DFT results

Formula  Space group  Case  Functional  Transition level above valence band (+2/+1) [eV]  Transition level below conduction band (+2/+1) [eV]  Transition level above valence band (+1/0) [eV]  Transition level below conduction band (+1/0) [eV]  Transition level above valence band (0/-1) [eV]  Transition level below conduction band (0/-1) [eV]
GeAsSe  Pnna  As vacancy  DFT-HSE06  0.20  2.11  0.91  1.40  1.00  1.30